Simulation summary

thiophene adsorbed on bare monoclinic WO3(001), coverage 0.92 per nm², intact by r2SCAN+rVV10 → shortest bond from adsorbate S to surface W 3.02 Å, largest change in S-C bond length on adsorption 0.014 Å
H<sub>2</sub>S adsorbed on the bare W<sub>2</sub>N(001) surface (tetragonal, β-Mo<sub>2</sub>N structure), coverage 0.68 per nm², intact by r2SCAN+rVV10 (remark: the clean slab may have lower forms; the surface is metastable, as it has a lower form; at best metastable, as a reacted form is lower in r2SCAN+rVV10; a bond of the surface opens) → shortest bond from adsorbate S to surface W 2.53 Å, shortest hydrogen bond (S-H···N, from the adsorbate's H to the acceptor) 2.17 Å, largest change in S-H bond length on adsorption 0.026 Å
EtSH adsorbed on W(110), with half a layer of O in threefold hollows (2×1), coverage 0.88 per nm², intact by rev-vdW-DF2 (remark: at best metastable, as a reacted form is lower in r2SCAN+rVV10) → shortest bond from adsorbate S to surface W 2.44 Å